Task: estimate the CAM-B3LYP result for neutral antisite Ge on the Ni sublattice in tetragonal Ti₂PtNiGe₂ (P4̄m2, No. 115) (24 atoms/cell) (remark: doubtful: the moment doesn't fit the electron count, so bands are partly filled on this k-mesh).
Answer: calculated E_gap (HOMO-LUMO) 0.000 eV, cell spin magnetic moment 3.75 μ_B and maximum site-projected spin moment 0.700 μ_B

Task: estimate the HSE12 result for Ti substituting for La (site 2 of 2) in La2YScO6 (R3) (1 in 6).
Answer: calculated E_gap (HOMO-LUMO) 3.608 eV, cell spin magnetic moment 1 μ_B and maximum site-projected spin moment 0.843 μ_B